crystal  space group  theory  result
InTl₂RbBr₄  P2/m  r2SCAN+rVV10  Rb-site V_zz -0.33 ×10²¹ V/m²; EFG asymmetry (Rb) 0.90; magnitude of the Rb quadrupole coupling constant 1.06 MHz; highest ν_NQR(Rb) 0.599 MHz; In-site V_zz -0.27 ×10²¹ V/m²; EFG asymmetry (In) 0.50
Al₅PdSc₆  Cmmm  r2SCAN meta-GGA  R at λ = 450 nm 50 %; R at λ = 550 nm 55 %; R at λ = 633 nm 56 %; R at λ = 650 nm 56 %